DFT results

a Si dangling bond (backed by two N and one O) with added Cl near the interface of Si2N2O on Si(001), 3.4 Å into the amorphous Si2N2O from interface 2 by HISS (remark: one site in one model; shallow levels aren't counted; a lower structure may be missing) => charge state stable for all Fermi levels in the Si band gap 0.00 e
Si on Hf's site near the interface of HfO2/SiO2 on Si(001), 1.9 Å into amorphous HfO2 from interface 3 (the second SiO2/HfO2 interface), site bonded to 6 O by TASK (remark: one site in one model; shallow levels aren't counted) => charge state stable for all Fermi levels in the Si band gap 0.00 e
Si dangling bond (backed by three Si) with added SH near the HfO2/Si(001) interface, 0.7 Å deep in Si, interface 2, bottom Si(001)/HfO2 interface by HISS (remark: one site in one model; shallow levels aren't counted; a lower structure may be missing; the passivant also bonds to other atoms; a nearby site is lower; a lower state of another sort isn't counted; its depth differs with its charge) => charge state stable for all Fermi levels in the Si band gap 0.00 e
near-interface O vacancy in SiO2/Si(110), distance to interface 1 = 2.4 Å, in a-SiO2, Si coordination number 2 by r2SCAN meta-GGA (remark: one site in one model; shallow levels aren't counted) => charge state stable for all Fermi levels in the Si band gap 0.00 e
near-interfacial V_N (H added) in Si3N4/Si(001), depth in a-Si3N4 = 2.1 Å, relative to interface 1 by r2SCAN meta-GGA (remark: one site in one model; shallow levels aren't counted; includes a wider rearrangement of the stack; the defect moves or rebonds away from this site) => charge state stable for all Fermi levels in the Si band gap 0.00 e
(V_O + H) complex near the interface of a Hf0.5Zr0.5O2/SiO2 stack on a Si(001) substrate, 0.1 Å into the amorphous SiO2 from interface 2, the first interface of SiO2 with Hf0.5Zr0.5O2 by r2SCAN meta-GGA (remark: one site in one model; shallow levels aren't counted) => charge state stable for all Fermi levels in the Si band gap 1 e
interstitial oxygen near the interfaces of a ZrO2/SiO2 bilayer dielectric on Si(001), 1.5 Å into the amorphous SiO2 from interface 3, the second interface of SiO2 with ZrO2, bonded to 1 O + 1 Si at charge 0, bonded to 2 Si at charge -2 by HSE06 hybrid DFT (remark: one site in one model; shallow levels aren't counted) => charge state stable for all Fermi levels in the Si band gap -2 e
a Si dangling bond (backed by two N and one O) with added CH3 near the interface of Si4O5N2 on Si(001), 1.9 Å into the amorphous Si4O5N2 from interface 1 by HISS (remark: one site in one model; shallow levels aren't counted; a lower structure may be missing) => charge state stable for all Fermi levels in the Si band gap 0.00 e